Computed values

double perovskite Sr2AlTaO6 (No. 225), S atom occupying an O lattice site, sublattice concentration 1/24
functional: HSE06
mean distance from the doped site to its 2 nearest neighbours: 2.259 Å
change in volume per atom: 4.064 %

LiP (P21/c), Te substituting for P (4-fold site), 1 in 32
functional: r²SCAN
remark: doubtful: the result may have an error that comes from the set-up or the analysis
mean distance from the doped site to its 2 nearest neighbours: 2.584 Å

LiNiH3 (No. 221), O atom occupying a H lattice site, sublattice concentration 1/24
functional: PBEsol
mean distance from the doped site to its 2 nearest neighbours: 1.829 Å
change in volume per atom: 2.476 %

AgNCO (No. 11), As atom occupying a C lattice site, sublattice concentration 1/8
functional: r²SCAN+D3(BJ)
mean distance from the doped site to its 2 nearest neighbours: 1.714 Å
change in volume per atom: 1.527 %